{"compound": "Fe-Pd-Ag compound FePd₂Ag", "space_group": "No. 123", "method": "r2SCAN with spin–orbit coupling", "mL(Fe) with spins along the c direction [μ_B]": 0.055, "μ_orb of Fe (spins ∥ a) [μ_B]": 0.045}
{"compound": "Ru-Mn-Al compound Ru₂MnAl", "space_group": "No. 225", "method": "r2SCAN with spin–orbit coupling", "orbital magnetic moment of ruthenium with spins along [1 1 1̄] [μ_B]": 0.013, "orbital magnetic moment of manganese with spins along [1 1 1̄] [μ_B]": 0.023, "orbital magnetic moment of manganese with spins along [1 1̄ 0] [μ_B]": 0.026}
{"compound": "Ca-Mn-In compound CaMnIn₅", "space_group": "No. 123", "method": "r2SCAN with spin–orbit coupling", "mL(Mn) with spins along the c direction [μ_B]": 0.000, "μ_orb of Mn (spins ∥ a) [μ_B]": 0.011}
{"compound": "manganese cobalt germanide (Mn₃Co₄Ge)", "space_group": "No. 139", "method": "r2SCAN with spin–orbit coupling", "mL(Co) with spins along the c direction [μ_B]": 0.024, "μ_orb of Co (spins ∥ a) [μ_B]": 0.023}